Calculated properties

According to HSE06 hybrid DFT, Sr2CuO2F2 (space group I4/mmm) has a band gap by HSE06 of 2.23 eV.